Calculated properties

Crystal	Symmetry	System	Theory	Result
cubic Sr3MgO	Pm-3m, #221	-	PET-OMat-S (machine-learned potential)	lowest ω_opt(Γ) (< 0 if imaginary) 84.83 cm⁻¹
niobium disulphide (NbS2)	-	freestanding sheet, in-plane uniaxial ε = -1%, ⊥ shortest lattice translation	GFN1-xTB (tight binding)	lowest ω_opt(Γ) (< 0 if imaginary) 126.6 cm⁻¹
rhombohedral Cs3Ag3As2	R-3m, #166	-	MACE-MPA-0 (machine-learned potential)	lowest ω_opt(Γ) (< 0 if imaginary) 25.54 cm⁻¹
tetragonal Cu8Ru	I4/mmm, #139	-	GFN1-xTB (tight binding)	lowest ω_opt(Γ) (< 0 if imaginary) 74.75 cm⁻¹
WCo3Si4	R3	-	GFN1-xTB (tight binding)	lowest ω_opt(Γ) (< 0 if imaginary) 87.65 cm⁻¹
orthorhombic Rh3Co5	Pmm2, #25	-	MACE-MPA-0 (machine-learned potential)	lowest ω_opt(Γ) (< 0 if imaginary) 89.51 cm⁻¹
Li4NCl	R-3m	-1.5% biaxial strain in the (10-10) plane	DFT-PBEsol	lowest ω_opt(Γ) (< 0 if imaginary) 145.6 cm⁻¹; mean electronic dielectric constant ε∞ 4.125; direction-averaged n(0) 2.031
tetragonal WCo2Ni	I-4m2, #119	-	EAM (force field)	lowest ω_opt(Γ) (< 0 if imaginary) 123.3 cm⁻¹
cubic NbCo2Pb	Fm-3m, #225	-	DFT-PBEsol	lowest ω_opt(Γ) (< 0 if imaginary) 88.78 cm⁻¹; reflectance at 589 nm 55.39 %; index of refraction n for 589 nm light 4.655; absorption index k at 589 nm 3.124; index of refraction n for 193 nm light 1.649
WMoS3Se	-	freestanding sheet, in-plane uniaxial ε = +1%, ⊥ shortest lattice translation	DFT-r2SCAN	lowest ω_opt(Γ) (< 0 if imaginary) 125.8 cm⁻¹
AgHf2N3	P-3m1	-	DFT-r2SCAN	lowest ω_opt(Γ) (< 0 if imaginary) -54.20 cm⁻¹
rhombohedral Ba3MnO4	R-3c, #167	-	PET-OMat-S (machine-learned potential)	lowest ω_opt(Γ) (< 0 if imaginary) 48.56 cm⁻¹
Cd2Hg2SeTe3	Fmm2	-	Stillinger-Weber (force field)	lowest ω_opt(Γ) (< 0 if imaginary) 63.17 cm⁻¹
rhombohedral KMg4Sb3	R-3m, #166	-	MACE-MPA-0 (machine-learned potential)	lowest ω_opt(Γ) (< 0 if imaginary) 42.90 cm⁻¹
GeSi5	P-3m1	+2% uniaxial strain along [0001]	GFN1-xTB (tight binding)	lowest ω_opt(Γ) (< 0 if imaginary) 49.28 cm⁻¹
rhombohedral Cd5Mg2Te7	R3m, #160	-	MACE-MPA-0 (machine-learned potential)	lowest ω_opt(Γ) (< 0 if imaginary) 15.58 cm⁻¹